Calculated properties

| compound | case | theory | remark | result |
|---|---|---|---|---|
| adsorbate-free InP(001) in the 2×4 mixed-dimer structure | reaction P2(g) → P2* (adsorption of a growth species), surface cell area 2.77 nm² | HSE06-D3(BJ)//r²SCAN+rVV10 | not checked against measurements; a bond of the slab itself opens | adsorption energy (negative if bound) -2.84 eV |
| AlCl3 adsorbed on bare bixbyite Y2O3(111) | coverage 0.52 per nm², intact | ωB97M-V//r²SCAN+rVV10 | not checked against measurements; at best metastable, as a reacted form is lower in r2SCAN+rVV10 | adsorption energy (against half a free Al2Cl6 molecule) -3.47 eV |
| AlMe2Cl adsorbed on bare Si(111), with adatoms and rest atoms (2×2) | adsorbed as the whole molecule, 0.65 per square nanometre | HSE06-D3//r²SCAN+rVV10 | the same calculation in r2SCAN+rVV10 missed its lab check; partly dissociated, with a bond stretched by over 18%; at best metastable, as a reacted form is lower in r2SCAN+rVV10 | adsorption energy (against half a free [AlMe2Cl]2 molecule) -1.06 eV |
| one He atom on free-standing monolayer 1H-MoS2 with one Mo vacancy | - | RPBE-D3(0) on r²SCAN+rVV10 geometries | r2SCAN+rVV10 missed its lab check on the few such cases measured | adsorption energy (in its physisorption well, negative if bound) -0.021 eV; energy relative to the free gas (in its well within the opening) 0.77 eV |
| one H2 molecule on free-standing monolayer 1H-WSe2 with one Se vacancy in the upper face | - | HSE06-D3(BJ) on r²SCAN+rVV10 geometries | r2SCAN+rVV10 missed its lab check on the few such cases measured; the molecule can also react with the sheet | adsorption energy (in its physisorption well on the upper side, negative if bound) -0.116 eV |
| AlMe3 adsorbed on amorphous HfO2 with 6.7 OH per nm² | coverage 0.84 per nm², intact | RPBE-D3//r²SCAN+rVV10 | not checked against measurements; one small patch, and a learned potential made the glass; a bond of the surface opens | adsorption energy (against half a free Al2Me6 molecule) -0.93 eV |
| AlMe3 adsorbed on fluorinated bixbyite In2O3(111), with 10.1 F per nm² | adsorbed as the whole molecule, 0.56 per square nanometre | HSE06-D3//r²SCAN+rVV10 | not checked against measurements; partly dissociated, with a bond stretched by over 18%; one of several forms of this termination; at best metastable, as a reacted form is lower in r2SCAN+rVV10 | adsorption energy (against half a free Al2Me6 molecule) -1.69 eV |
| AlMe3 adsorbed on Ge(100)-(2×1), with one SH and one H on each dimer, and every SH on the same side of the row | coverage 0.78 per nm², intact | HSE06-D3//r²SCAN+rVV10 | not checked against measurements; at best metastable, as a reacted form is lower in r2SCAN+rVV10 | adsorption energy (against half a free Al2Me6 molecule) -0.35 eV |